DFT results

2×1 reconstructed (001) surface of 3C-SiC covered with H, neutral Al atom on Si's site, 1.52 nm² cell by rev-vdW-DF2//r2SCAN+rVV10 (remark: r2SCAN+rVV10 missed its lab check; a carrier lies partly on the slab's underside) => segregation energy from the ninth to the top atomic layer, negative if favourable -0.09 eV, E_seg, 9th → 3rd layer, between dimer rows (negative if favorable) 0.11 eV, 9th-layer-to-top-layer segregation energy with that site's H lost as gas-phase ½ H2, negative meaning favourable -0.24 eV
diamond(001)-2×1, clean, neutral Si atom on C's site, 1.01 nm² cell by r2SCAN+rVV10 (remark: this method missed its lab check; includes a rearrangement of the surface; its electronic state is in doubt) => segregation energy from the ninth to the top atomic layer, negative if favourable -3.37 eV, E_seg, 9th → 3rd layer, under a dimer row (negative if favorable) -1.59 eV